Simulation summary

| formula | space group | system | functional | remark | result |
|---|---|---|---|---|---|
| Cl-terminated Si(100)-(2×1) (one Cl per dimer atom) | - | etch step (*O)2(*SiCl)SiCl → the surface without it + SiCl2(g) (SiCl2 leaving, with its neighbour's Cl; O inserted in two of its back bonds), cell area 1.18 nm² | RPBE//r2SCAN+rVV10 | r2SCAN+rVV10 missed its lab check on desorption; for the first to leave a perfect terrace; other bonds change too | reaction energy (to the separated products) 2.11 eV |
| vapor-phase oxidative addition (OA) step Co(CH<sub>2</sub>CHCH<sub>2</sub>)(CO)<sub>2</sub> + HI → CoH(CH<sub>2</sub>CHCH<sub>2</sub>)I(CO)<sub>2</sub> | - | - | transition-state theory with Eckart tunneling on PW6B95-D3(BJ)//ωB97X-D3(BJ) | the same calculation in ωB97M-V missed its lab check on rates; overstated, as the saddle lies below the reactants; may be far slower at low pressure | log10 of the rate constant in cm³ molecule⁻¹ s⁻¹ (100 °C, high-pressure limit) -13.7; log10 of the rate constant in cm³ molecule⁻¹ s⁻¹ (200 °C, high-pressure limit) -13.8; log10 of the rate constant in cm³ molecule⁻¹ s⁻¹ (300 °C, high-pressure limit) -13.8; log10 of the rate constant in cm³ molecule⁻¹ s⁻¹ (400 °C, high-pressure limit) -13.7 |
| gas-phase reaction MoOF4 + Si(OCH3)(OSiH3)3 → Mo(OSi(OSiH3)3)(CH3O)F4 | - | second reactant: a molecular model of a methoxy group; surface modeled: silica | ωB97X-D3(BJ) (ωB97X-V for some structures) | - | activation entropy at 298 K and 1 bar (from separated reactants, singlet path) -218.5 J/(mol K); zero-point contribution to the activation enthalpy (from separated reactants, singlet path) 5.0 kJ/mol |
| Al-terminated θ-CuAl<sub>2</sub>(001)/TiN(001) coincidence interface with Ti on the Al site | - | one solute per 0.72 nm² of interface, lattice-matched at 1:4 surface cells with a 0° twist, mismatch strain of 0.3% and 0.3% taken up by TiN | DFT (r2SCAN) | not checked against measurements; an idealized interface, with no sites tried inside the TiN | free-surface segregation energy from a substitutional site in bulk CuAl2 (negative if bound) (solute on the CuAl2 fracture surface) 0.15 eV |
| reaction CuI* + Al* → AlI* + Cu* on Al-terminated θ-CuAl2(001) precovered with 15.7 Al per nm² | - | supercell area of 1.46 nm² | harmonic transition-state theory on r2SCAN+rVV10//rev-vdW-DF2 | the same calculation in rev-vdW-DF2 missed its lab check on clean surfaces' barriers; the surface itself rearranges; an adsorbed state may be short-lived; the barrier may be too low, as DFT didn't follow the whole path; DFT didn't follow the whole path | log10 of the backward rate constant in s⁻¹ (300 °C, per site at unit coverages) 7.2 |
| reconstructed a-Al<sub>2</sub>O<sub>3</sub> surface with OH, where Br has displaced OH at 0.9 per square nanometre | - | recoil ejection of Br from the surface, outward normal impulse on the bromine atom, bound to 1 surface aluminum atom and recessed 0.55 Å from the highest atom, recoil energy 6.992 eV, one trajectory in a 1.11 nm² cell at 0 K | r2SCAN molecular dynamics | the fragment may still share charge with the slab where its flight was stopped; a learned potential made the glass | greatest force pulling the Br back 1.98 eV/Å; rise of the Br at the greatest force 0.82 Å; angle of its flight from the normal (as the Br comes clear) 12 degrees; kinetic energy of its lateral motion (as the Br comes clear) 0.09 eV; kinetic energy of the slab (as the Br comes clear) 0.54 eV; largest displacement in the slab (as the Br comes clear) 0.62 Å |
| amorphous oxide with a metal composition of In:Ga:Zn = 5:1:6 | - | O atom (bonded to 2 In and 2 Zn; 2.85 Å from the defect) (the lower in coupling of 2 such) at an O vacancy with one H 2.4 Å away (charge -1; as H on metal; the missing O was bonded to 1 In and 2 Zn; the metals nearest to the vacant site are Zn at 1.5 Å, Zn at 1.6 Å, In at 2.4 Å, Zn at 2.8 Å and Zn at 2.9 Å) | HSE06 on r2SCAN geometries | such values missed their lab check; a learned potential made the glass; it may ionize in a larger cell; metals trap two of the electrons, and in HSE06 such forms are almost never as stable as charge +1 | quadrupole coupling C_Q of ¹⁷O -3.57 MHz |
| an As vacancy near the interface of HfO2 on In-terminated InAs(001) | - | 8.1 Å into the InAs from interface 1, the upper cation-terminated (001) face of InAs against HfO2, at a site bonded to 4 In, Fermi level at the VBM of InAs, against grey As | hybrid DFT (HSE06) | one site in one model; includes a wider rearrangement of the stack; not converged with the cell's size; not checked against measurements | formation energy (charge -3) 5.67 eV |
| the reaction cyclo[CCCHCHCHCH]* → cyclo[CCCCHCHCH]* + H* on Si/Ti-terminated Ti5Si3(0001) | - | - | rev-vdW-DF2 | this method missed its lab check; the program warned about an electronic state | activation barrier from the adsorbed reactant 1.18 eV |
| an N vacancy near the interface of SiO2 on the polar faces of Al0.25Ga0.75N | - | 0.7 Å into the Al0.25Ga0.75N from interface 2, the N face, (000-1), of Al0.25Ga0.75N against SiO2, at a site bonded to 1 Al + 2 Ga + 1 Si | TASK | one site in one model; the defect moves or rebonds away from this site; includes a wider rearrangement of the stack; its rebonding leaves an atom further out short of a bond; the same calculation in HSE06 missed its lab check | effective correlation energy U (charge +2) -1.41 eV; effective correlation energy U (charge +1) 2.80 eV |
| amorphous oxide with a metal composition of In:Ga:Zn = 1:4:1 | - | O atom (bonded to 3 Ga; 2.56 Å from the defect) at an O vacancy holding one H (charge +1; as H on metal; the missing O was bonded to 1 In, 1 Ga and 1 Zn; nearest metals Ga at 2.1 Å, Zn at 2.1 Å, In at 2.7 Å, Ga at 2.7 Å and Zn at 3.1 Å) | DFT (r2SCAN) | such values missed their lab check; a learned potential made the glass | quadrupole coupling C_Q of ¹⁷O 4.11 MHz; field-gradient asymmetry η 0.72 |
| short-circuited TiN(111)/Al<sub>0.67</sub>Sc<sub>0.33</sub>N(0001)/TiN(111) capacitor with a wurtzite film and Ti-terminated electrodes | - | 8 cation planes thick, ordered alloy with zigzag chains of the rarer cation, rock-salt TiN strained to fit the film, abrupt single-domain model, with Hf in place of all the outermost cations at its top interface, at the bottom electrode | LDA on r2SCAN+rVV10 geometries | the same calculation in r2SCAN+rVV10 missed its lab check; the electrode is strained by up to 5.6%; includes any change in the interface's bonding | change in the electron barrier on polarization switching (pointing away from the electrode minus toward it) -1.16 eV |
| amorphous oxide with a metal composition of In:Ga:Zn = 2:3:1 | - | O atom (bonded to 1 In, 1 Ga and 1 Zn; 2.70 Å from the defect) at an O vacancy holding one H (charge -1; as H on metal; the missing O was bonded to 2 In and 1 Ga; nearest metals In at 1.6 Å, Ga at 2.4 Å, In at 2.4 Å, Ga at 2.8 Å and Zn at 3.1 Å) | LAK on r2SCAN geometries | such values missed their lab check; a learned potential made the glass; metals trap two of the electrons, and in HSE06 such forms are almost never as stable as charge +1 | quadrupole coupling C_Q of ¹⁷O 4.90 MHz |
| wurtzite gallium nitride | - | Fe<sub>Ga</sub>–F<sub>i</sub>, charge -1, spin 5/2, about Cs symmetry, nucleus: N with 3 Ga at 1.88 to 1.96 Å and 1 Fe at 2.06 Å, 2.06 Å from the atom with the most spin | r2SCAN on HSE06 geometries | - | quadrupole coupling eQVzz/h of ¹⁴N -0.96 MHz; net spin on the atom (in its Voronoi cell) 0.179 electrons |
| titanium silicon carbide (Ti<sub>3</sub>SiC<sub>2</sub>) | #194 | Be interstitial migration | optB86b-vdW on r2SCAN geometries | not checked against measurements | migration barrier (within the (001) plane) 0.90 eV; upper bound on the migration barrier (in all three dimensions) 4.44 eV; solution energy at the highest saddle (against bulk Be) 1.33 eV |
| w-aluminum nitride | - | Y<sub>Al</sub>–V<sub>N</sub>, charge +2, spin 1/2, about Cs symmetry, nucleus: Al with 4 N at 1.82 to 2.22 Å, 3.82 Å from the atom with the most spin | r2SCAN on HSE06 geometries | - | quadrupole coupling eQVzz/h of ²⁷Al 22.2 MHz; net spin on the atom (in its Voronoi cell) 0.046 electrons |
| shorted HfO<sub>2</sub>-based FeCAP (Pca21 phase, (001) orientation) with NiSi<sub>2</sub>(001) electrodes terminated by nickel | - | idealized single-domain stack with sharp interfaces, film of 8 cation planes, its in-plane lattice imposed on NiSi<sub>2</sub> (CaF2 prototype), polarization taken as the change from cubic fluorite | LDA on r2SCAN+rVV10 geometries | the same calculation in r2SCAN+rVV10 missed its lab check; the electrode is strained by up to 6.7%; includes any change in the interface's bonding | change in the electron barrier on polarization switching (pointing away from the electrode minus toward it) -0.50 eV |
| carbon (C) | #227 | O<sub>C</sub>–V<sub>C</sub>, most stable configuration of each charge state | hybrid DFT (HSE06) | - | relaxation volume (charge 0) 0.5 Å³; slope of the formation energy with tensile biaxial strain in the (001) plane (charge 0) -25 meV/%; slope of the formation energy with tensile strain under uniaxial stress along [110] (charge 0, minimum over orientations) -40 meV/%; slope of the formation energy with tensile strain under uniaxial stress along [110] (charge 0, maximum over orientations) 16 meV/% |
| rutile GeO2 | P42/mnm | As on Ge's site next to interstitial H, charge +1, spin 1/2, about C1 symmetry, nucleus: Ge with 6 O at 1.85 to 1.91 Å, 3.41 Å from the atom with the most spin | PBEsol on HSE06 geometries | this charge is never the stable one | quadrupole coupling eQVzz/h of ⁷³Ge 15.3 MHz; net spin on the atom (in its Voronoi cell) 0.007 electrons |
| reaction Al(Me-amd)(C2H5)2* → Al(Me-amd)(C2H5)* + C2H5* on Al-terminated NiAl(100) | - | Me-amd: N,N'-dimethylacetamidinate | rev-vdW-DF2 | this method missed its lab check | energy of the transition state relative to the gas-phase reactant -2.71 eV |
| WC | P-6m2 | Zn migration by the vacancy mechanism, on W's site, paired with a vacancy of W | RPBE on r2SCAN geometries | the same calculation in r2SCAN missed its lab check | activation energy of diffusion at a fixed vacancy concentration 2.49 eV |
| a single Rh adatom on TiN(111), with a full layer of O in the places of the next N, and H on one O in three | - | - | rev-vdW-DF2 | the same calculation in r2SCAN+rVV10 missed its lab check on barriers; a lower site may have been missed; the adatom is metastable, as it's lower once it enters or rearranges the surface; it may sink or react before it hops; it has partly or wholly broken a bond of the surface; an idealized termination | hopping diffusion barrier in the easiest direction 0.994 eV |
| bond-breaking step CH<sub>3</sub>OH* → CH<sub>2</sub>OH* + H* on chlorine-precovered rhodium (211), 5.6 Cl nm⁻² | - | supercell area of 1.07 nm² | optB88-vdW//rev-vdW-DF2 | the same calculation in rev-vdW-DF2 missed its lab check on clean surfaces' barriers; the barrier may be too high, as the path starts above the reactants' lowest state; any barrier to entering the layer is left out | energy of the transition state relative to the gas-phase reactant 0.07 eV |
| homogeneous gas-phase protolytic reaction between VCl<sub>4</sub> and HCOOH producing V(HCOO)Cl<sub>3</sub> and HCl | - | - | collision-limit rate theory on CCSD(T)//ωB97X-D3(BJ) | the same calculation in ωB97M-V missed its lab check on rates; no saddle was found, and the real rate may be far lower; a second search found a slower path, over a saddle | log10 of an upper bound on the rate constant in cm³ molecule⁻¹ s⁻¹ (100 °C, high-pressure limit) -12.3; log10 of an upper bound on the rate constant in cm³ molecule⁻¹ s⁻¹ (200 °C, high-pressure limit) -11.7; log10 of an upper bound on the rate constant in cm³ molecule⁻¹ s⁻¹ (300 °C, high-pressure limit) -11.3; log10 of an upper bound on the rate constant in cm³ molecule⁻¹ s⁻¹ (400 °C, high-pressure limit) -11.1 |
| hydroxylated (0001) surface of wurtzite ZnO with 5.6 bridging OH groups per nm² | - | band of the Hf-O stretch of O bonded to Hf and Zn (one mode per cell) at the reacting site after the step O-H* + HfCl4 → O-HfCl3* + HCl, 1.1 nm² surface cell | r2SCAN+rVV10 | such values missed their lab check in r2SCAN+rVV10; the slab has an unscreened polarization field; the product may have lower forms | harmonic wavenumber 809 cm-1; harmonic wavenumber with D in place of H 805 cm-1 |
| Ti2N | P42/mnm | B trapped at a vacancy of N, B next to 6 Ti, including the vacancy's formation, B taken from α-rhombohedral B, removed N referred to the pure element | DFT (r2SCAN) | not checked against measurements | solution energy (without zero-point energy) 3.13 eV |
| free-standing (001) slab of monoclinic (P21/c) HfO<sub>2</sub> with 6 cation layers | - | (2×1) slab cell, clean, 2 Lu-for-Hf substitution and 1 V_O per 53 Å² surface unit cell, dopants at the slab centre | PBEsol on r2SCAN+rVV10 geometries | not checked against measurements | solution energy (taking up bixbyite Lu2O3 and giving off monoclinic HfO2) 0.743 eV per Lu; magnitude of the change on doping in the vacuum-level step 0.17 eV |
| N on O's site with added H near the interface of amorphous Al2O3 on amorphous InGa3Zn2O8 | - | 6.3 Å into the amorphous InGa3Zn2O8 from interface 1 | DFT (r2SCAN) | one site in one model; a metastable level in HSE06; the glass itself may hold the carrier; includes a wider rearrangement of the stack; the same calculation in HSE06 missed its lab check | transition level above valence band of amorphous InGa3Zn2O8 (+2/+1) 0.99 eV |
| cubic Y2O3 | Ia-3 | Si migration by the interstitial mechanism, path: the lowest for long-range travel, charge 0 | DFT-PBEsol | not checked against measurements | migration barrier 1.24 eV |
| amorphous oxide of In and Zn in the atomic ratio 2:1 | - | H atom (of a hydroxyl; nearest O at 0.970 and 2.15 Å; its O has In at 2.21 Å (which has 6 O), In at 2.27 Å (5 O)) at interstitial H (charge -1; as a hydroxyl; nearest metals Zn at 2.3 Å, In at 2.5 Å, In at 2.7 Å, In at 2.8 Å and In at 2.9 Å) | HSE06 on r2SCAN geometries | such values missed their lab check, which had only other elements; a learned potential made the glass; it may ionize in a larger cell; metals trap two of the electrons, and in HSE06 such forms are almost never as stable as charge +1 | quadrupole coupling C_Q of ²H 0.281 MHz; field-gradient asymmetry η 0.05 |
| homogeneous gas-phase protolytic reaction between ReF<sub>6</sub> and N<sub>2</sub>H<sub>4</sub> producing Re(NH<sub>2</sub>NH)F<sub>5</sub> and HF | - | - | r2SCAN-D4//ωB97X-D3(BJ) | the same calculation in ωB97M-V missed its lab check on transition metals' reaction enthalpies; spin-contaminated; strong spin-orbit coupling is left out | reaction enthalpy at 298 K -79.3 kJ/mol |
| SiHI<sub>2</sub> on Si-terminated Mo<sub>3</sub>Si(110) with 17.0 O atoms per nm² preadsorbed | - | supercell area of 1.35 nm² | rev-vdW-DF2 | the surface itself rearranges; the layer rearranges into a lower form than its reference; the layer has a lower arrangement that the search missed; the search may have missed a lower arrangement of the layer; may include a further rebuilding of the surface | net Bader charge on the adsorbate 0.14 e; work function change on adsorption -0.07 eV; highest harmonic wavenumber of the adsorbate 2161 cm-1 |